1. hexagonal close-packed Pb: DFT-PBEsol (remark: not checked against measurements; the phonons aren't converged; the lattice has imaginary phonons at 295 K in one or more functionals) product of bulk resistivity and electron mean free path for current along a, with constant mean free path 8.71 ×10⁻¹⁶ Ω m², ρ₀λ product along c (constant mean free path approximation) 7.62 ×10⁻¹⁶ Ω m², (ρ₀λ)_avg, average over transport directions, constant mean free path 8.31 ×10⁻¹⁶ Ω m²